With DFT (r2SCAN), we obtain for an O atom (bonded to 1 In, 1 Ga and 1 Zn; 3.25 Å from the defect) at an O vacancy (charge 0; the missing O was bonded to 1 In and 2 Zn; nearest metals Zn at 1.9 Å, In at 1.9 Å, Zn at 2.3 Å, Ga at 2.8 Å and Ga at 3.0 Å) in InGaZnO$_{4}$ in the amorphous state (remark: not checked against measurements; a learned potential made the glass; with the core hole its sign may differ) an O 1s binding energy shift in the initial-state approximation, relative to the O mean in the pristine film of 0.05 eV and a defect-induced initial-state shift in the O 1s binding energy of the same atom of 0.02 eV.